DFT results

compound  symmetry  system  observed  theory  remark  result
Ga6P3Sb2As  Pm  -  -  DFT (LDA)  doubtful: it includes the strain energy of another functional's geometry  enthalpy of mixing ΔH_mix from the Pm end members Ga2PAs and Ga2PSb 13.81 meV per atom
MoWS2Se2  Cm  isolated sheet, 2-layer  -  DFT (r2SCAN)  doubtful  ionization potential 5.26 eV
ZrHfO4  Pmmn  (010)-oriented surface, t_film = 3.6 Å  -  DFT-PBE  -  ionization potential 6.06 eV
BN  P-6m2  isolated sheet, 4-layer  -  vdW-DF-cx  doubtful  ionization potential 5.98 eV
Li2TaNbO6  R3  neutral Li-on-Nb antisite, 40-atom cell  -  DFT-PBEsol  -  total magnetic moment per cell 4 μ_B; largest local magnetic moment (spin contribution) 0.726 μ_B
ThHfPd6  P63/mmc  -  -  DFT-PBEsol  -  formation enthalpy -0.89 eV per atom
orthorhombic SnS  Pnma  -  band gap = 1.1 eV (orthorhombic, approximate)  HSEsol  -  calculated energy gap 1.32 eV
NiAs-type NiBi  -  (10-10)-oriented surface, t_film = 10.7 Å  -  PET-OMat-S (machine-learned potential)  -  surface formation energy 0.77 J/m2
TiMgO3  C2/m  neutral titanium vacancy, 30-atom supercell, elemental reference states  -  DFT-PBEsol  -  E_f 14.78 eV
In2Ga2SSe3  P3m1  -  -  PET-OMat-S+D3(BJ) (machine-learned potential)  -  polycrystalline shear modulus in the Voigt-Reuss-Hill approximation 15.99 GPa; Young's modulus (Voigt–Reuss–Hill average) 40.66 GPa; elastic modulus C11 77.36 GPa; elastic modulus C12 23.01 GPa; elastic modulus C13 11.10 GPa; elastic modulus C33 39.92 GPa
AlY2ScO6  P-6m2  (11-20)-oriented surface, t_film = 7.1 Å  -  DFT-PBEsol  doubtful: it includes the strain energy of another functional's geometry  surface formation energy 1.13 J/m2
ScLa3Ge3  P-6m2  magnesium replacing scandium, 1 out of 4  -  DFT-PBE  -  a 4.674 Å; unit-cell edge length c 10.62 Å; average distance from the impurity site to the 3 nearest atoms 2.675 Å; relative change in volume per atom -0.553 %